Calculated properties

G0W0@ωB97X-D3(BJ)//ωB97X-D3(BJ) gives gaseous SeH(NiPr2) (name: (diisopropylamido)hydridoselenium) (remark: not checked against measurements) a binding energy of occupied level 17, counted from the highest, with levels of like energy grouped of 22.1 eV, a binding energy of occupied level 18, counted from the highest, with levels of like energy grouped of 22.2 eV, a binding energy of occupied level 19, counted from the highest, with levels of like energy grouped of 23.7 eV, a binding energy of occupied level 20, counted from the highest, with levels of like energy grouped of 25.1 eV and a binding energy of occupied level 21, counted from the highest, with levels of like energy grouped of 28.0 eV.